1. tetragonal C4Si3Ti in #115: GFN1-xTB (tight binding) (remark: without LO-TO splitting) highest optical phonon frequency at Γ 767 1/cm
2. monoclinic Hg3Mg2Se3Te3Zn in #8: PET-MAD-S 1.6 (machine-learned potential) (remark: without LO-TO splitting) highest optical phonon frequency at Γ 249 1/cm